PET-OMAD-S (machine-learned potential) run on ZrBi (P213), (001) surface, 11.5 Å film finished: specific surface energy = 1.0 J/m^2
TASK run on Ga2PdLaSi (Imm2, #44) finished: D(E) averaged from about 0.2 eV below to about 0.2 eV above EF = 0.218 states/eV per atom
GGA-PBEsol run on La2TeH4 (R-3m, #166) finished: isotropic shear modulus μ (Hill approximation) = 41.10 GPa, VRH-averaged elastic modulus E = 102.8 GPa, C11 = 140.0 GPa, C12 = 43.05 GPa
DD-r2SCANH run on Ca2SrBaSb2O (I4mm, #107) finished: calculated widest DOS gap near the Fermi level EF = 1.583 eV, calculated HOMO-LUMO gap = 1.583 eV
r²SCAN run on MgLa2Al7 (P-4m2), Pb substituting for Al (site 2 of 5), 1 in 28 finished: substitutional energy = 0.9 eV
PET-OMat-S (machine-learned potential) run on V4Rh5 (I4/mmm) (remark: doubtful: the cell is unstable against strain in DFT) finished: isotropic shear modulus μ (Hill approximation) = 73.08 GPa, VRH-averaged elastic modulus E = 196.9 GPa, C11 = 265.4 GPa, C12 = 209.2 GPa, C13 = 177.0 GPa, C33 = 281.3 GPa
r²SCAN run on KInSbH (R3m), (11-20) surface, 11.3 Å film finished: ionisation energy = 4.1 eV
r²SCAN run on FeMnTa2 (P4/mmm, #123), Cu substituting for Mn, 1 out of 8 finished: D(E) averaged from about 0.4 eV below to about 0.4 eV above EF = 0.566 states/eV per atom, DOS spin polarization near EF = 45.01 %, net μ_spin per cell = 7.551 μB, largest single-site spin moment (m_max) = 1.571 μB
GGA-PBEsol run on Tl3BO3 (P6_3/m, #176) finished: calculated widest DOS gap near the Fermi level EF = 1.221 eV, calculated HOMO-LUMO gap = 1.221 eV
r²SCAN run on ordered Cd0.125Zn0.875S0.875Se0.125 (Pm, #6), neutral H interstitial, relative to the pure elements, supercell of 32 atoms finished: E_f = 2.5 eV
r²SCAN run on Co2PtNiCu4 (P3m1), (11-20) surface, 6.4 Å film finished: WF = 4.6 eV
WC run on Li3SrTa4O12 (Im-3), Au substituting for Li, 1 in 6 finished: D(E) averaged from about 0.4 eV below to about 0.4 eV above EF = 0.141 states/eV per atom